DFT results

Q: What does PBEsol give for the (112̄0) surface of TlPtAsO₆ [No. 149] (d_slab = 10.2 Å)?
A: The ionization energy is 6.80 eV.

Q: What does PBEsol give for Fe₃Pt [No. 139]?
A: The bulk modulus is 179 GPa.